diamond (carbon), interstitial Na (Na_i), q = +1, defect density 1×10²⁰ cm⁻³, without phonon-carrier scattering by HSE06 (partly with r2SCAN force constants) + T-matrix and Boltzmann transport (remark: the same calculation in r2SCAN missed its lab check on dopants that give free carriers; from a small supercell, whose images affect the defect strongly) → mean phonon-defect scattering rate τ⁻¹ at a frequency of 4 THz 0.93 ns⁻¹, mean phonon-defect scattering rate τ⁻¹ at a frequency of 6 THz 6.2 ns⁻¹, mean phonon-defect scattering rate τ⁻¹ at a frequency of 8 THz 31 ns⁻¹, mean phonon-defect scattering rate τ⁻¹ at a frequency of 12 THz 370 ns⁻¹, mean phonon-defect scattering rate τ⁻¹ at a frequency of 16 THz 160 ns⁻¹, mean phonon-defect scattering rate τ⁻¹ at a frequency of 24 THz 230 ns⁻¹